Computed values

Within PBEsol, gallium on the zinc site in Zn2WTi3 (P4/mmm) (1 out of 8) is found to have a substitution energy of -0.79 eV. Within LDA, carbon on the nitrogen site in TiZr3N (R-3m) (1 out of 7) (remark: doubtful: it includes the strain energy of another functional's geometry) is found to have a substitution energy of 3.30 eV. Within r2SCAN, palladium on the silicon site (site 2 of 3) in CaSiO3-walstromite (1 out of 6) is found to have a substitution energy of 10.10 eV. Within r2SCAN, germanium on the aluminum site (4-fold site) in Al3ZnPd4La2 (C222) (1 out of 9) is found to have a substitution energy of -0.21 eV. Zinc on the silicon site in Sc4SiAsS2 (P2/m) (1 out of 4) was studied in LDA (remark: doubtful: it includes the strain energy of another functional's geometry), where its substitution energy equals 1.18 eV. Within MS-B86bl, phosphorus on the tellurium site in Zn2CdS2Te (Imm2) (1 out of 5) (remark: doubtful: it includes the strain energy of another functional's geometry) is found to have a substitution energy of 0.99 eV. Within PBEsol, Mn substituting for Ti in TiTaCr4 (F-43m) (1 in 4) is found to have a substitution energy of 1.37 eV. Antimony on the tin site in Pt2SnS4Se2 (P3m1) (1 out of 4) was studied in r2SCAN+D3(BJ), where its substitution energy equals 1.05 eV. Within r2SCAN-L, hafnium on the niobium site (site 1 of 3) in Nb3Ta5C2N2 (P3m1) (1 out of 12) (remark: doubtful: it includes the strain energy of another functional's geometry) is found to have a substitution energy of -0.38 eV. S substituting for Se (site 3 of 3) in Cu3PSe4 (Pmn21) (1 in 16) was studied in PBEsol, where its substitution energy equals -0.30 eV. Tin on the iridium site in A15 IrNb3 (1 out of 8) was studied in r2SCAN+SOC, where its substitution energy equals 1.54 eV. Within HSE06, indium on the silicon site (site 2 of 2) in BeMgSi2As4 (I-4) (1 out of 10) (remark: doubtful: it includes the strain energy of another functional's geometry) is found to have a substitution energy of 0.61 eV.